Computed values

Q: What does HSE give for Mo substituting for In (Mo_In) in bixbyite indium oxide (most stable geometry for each charge state) (remark: not checked against measurements)?
A: The change in formation energy at a hydrostatic volume change of -1.5% (charge +3, Fermi level at the valence band top) is 20 meV, the change in formation energy at a hydrostatic volume change of +1.5% (charge +3, Fermi level at the valence band top) is -28 meV, the change in formation energy at -2% biaxial strain in the (001) plane in the most favourable orientation (charge +3, Fermi level at the valence band top) is 98 meV, the change in formation energy at +2% biaxial strain in the (001) plane in the most favourable orientation (charge +3, Fermi level at the valence band top) is -4 meV, the change in formation energy at -1% strain under uniaxial stress along [110] in the most favourable orientation (charge +3, Fermi level at the valence band top) is 10 meV and the change in formation energy at +1% strain under uniaxial stress along [110] in the most favourable orientation (charge +3, Fermi level at the valence band top) is -19 meV.

Q: What does HSE give for a vacancy on the O sublattice (V_O) in hafnium silicate (No. 141) (most stable geometry for each charge state) (remark: not checked against measurements)?
A: The change in formation energy at a hydrostatic volume change of -1.5% (charge +2, Fermi level at the valence band top) is 43 meV, the change in formation energy at a hydrostatic volume change of +1.5% (charge +2, Fermi level at the valence band top) is -54 meV, the change in formation energy at -2% biaxial strain in the (001) plane (charge +2, Fermi level at the valence band top) is 56 meV, the change in formation energy at +2% biaxial strain in the (001) plane (charge +2, Fermi level at the valence band top) is -102 meV, the change in formation energy at -1% strain under uniaxial stress along [100] in the most favourable orientation (charge +2, Fermi level at the valence band top) is -68 meV and the change in formation energy at +1% strain under uniaxial stress along [100] in the most favourable orientation (charge +2, Fermi level at the valence band top) is -118 meV.

Q: What does GGA-PBEsol give for Hf on Al's site in Al (Fm-3m) (remark: this method missed its lab check)?
A: The change in formation energy at a hydrostatic volume change of -1.5% is 46 meV, the change in formation energy at a hydrostatic volume change of +1.5% is -42 meV, the change in formation energy at -2% biaxial strain in the (111) plane is 92 meV, the change in formation energy at +2% biaxial strain in the (111) plane is -31 meV, the change in formation energy at -1% strain under uniaxial stress along [100] is 9 meV and the change in formation energy at +1% strain under uniaxial stress along [100] is -9 meV.

Q: What does HSE give for the N-vacancy pair (N_P–V_In) in zinc-blende indium phosphide (No. 216) (most stable geometry for each charge state)?
A: The change in formation energy at a hydrostatic volume change of -1.5% (charge -2, Fermi level at the valence band top) is -196 meV, the change in formation energy at a hydrostatic volume change of +1.5% (charge -2, Fermi level at the valence band top) is 166 meV, the change in formation energy at -2% biaxial strain in the (001) plane in the most favourable orientation (charge -2, Fermi level at the valence band top) is -454 meV, the change in formation energy at +2% biaxial strain in the (001) plane in the most favourable orientation (charge -2, Fermi level at the valence band top) is -98 meV, the change in formation energy at -1% strain under uniaxial stress along [110] in the most favourable orientation (charge -2, Fermi level at the valence band top) is -202 meV and the change in formation energy at +1% strain under uniaxial stress along [110] in the most favourable orientation (charge -2, Fermi level at the valence band top) is -43 meV.

Q: What does GGA-PBEsol give for substitutional vanadium in fcc silver (remark: this method missed its lab check)?
A: The change in formation energy at a hydrostatic volume change of -1.5% is -10 meV, the change in formation energy at a hydrostatic volume change of +1.5% is 9 meV, the change in formation energy at -2% biaxial strain in the (111) plane is -7 meV, the change in formation energy at +2% biaxial strain in the (111) plane is 28 meV, the change in formation energy at -1% strain under uniaxial stress along [100] is -1 meV and the change in formation energy at +1% strain under uniaxial stress along [100] is 0 meV.

Task: estimate the HSE result for Ni substituting for Ga (Ni_Ga) in monoclinic gallium oxide (most stable geometry for each charge state) (remark: not checked against measurements).
Answer: change in formation energy at a hydrostatic volume change of -1.5% (charge +1, Fermi level at the valence band top) -91 meV, change in formation energy at a hydrostatic volume change of +1.5% (charge +1, Fermi level at the valence band top) 87 meV, change in formation energy at -2% biaxial strain in the (001) plane (charge +1, Fermi level at the valence band top) -202 meV, change in formation energy at +2% biaxial strain in the (001) plane (charge +1, Fermi level at the valence band top) 275 meV, change in formation energy at -1% strain under uniaxial stress along [100] (charge +1, Fermi level at the valence band top) -33 meV and change in formation energy at +1% strain under uniaxial stress along [100] (charge +1, Fermi level at the valence band top) 35 meV

Q: What does HSE give for a vacancy of Ga next to interstitial H in zinc-blende GaP (F-43m) (in its lowest form at each charge) (remark: not checked against measurements)?
A: The change in formation energy at a hydrostatic volume change of -1.5% (charge -1, Fermi level at the valence band top) is -45 meV, the change in formation energy at a hydrostatic volume change of +1.5% (charge -1, Fermi level at the valence band top) is 27 meV, the change in formation energy at +2% biaxial strain in the (001) plane in the most favourable orientation (charge -1, Fermi level at the valence band top) is -165 meV, the change in formation energy at -1% strain under uniaxial stress along [110] in the most favourable orientation (charge -1, Fermi level at the valence band top) is -105 meV and the change in formation energy at +1% strain under uniaxial stress along [110] in the most favourable orientation (charge -1, Fermi level at the valence band top) is -52 meV.

Task: estimate the HSE result for the B-vacancy pair (B_Si–V_N) in beta-silicon nitride (No. 176) (most stable geometry for each charge state) (remark: not checked against measurements).
Answer: change in formation energy at a hydrostatic volume change of -1.5% (charge +2, Fermi level at the valence band top) -10 meV, change in formation energy at a hydrostatic volume change of +1.5% (charge +2, Fermi level at the valence band top) -7 meV, change in formation energy at -2% biaxial strain in the (001) plane (charge +2, Fermi level at the valence band top) 256 meV, change in formation energy at +2% biaxial strain in the (001) plane (charge +2, Fermi level at the valence band top) -492 meV, change in formation energy at -1% strain under uniaxial stress along [100] in the most favourable orientation (charge +2, Fermi level at the valence band top) 1 meV and change in formation energy at +1% strain under uniaxial stress along [100] in the most favourable orientation (charge +2, Fermi level at the valence band top) -99 meV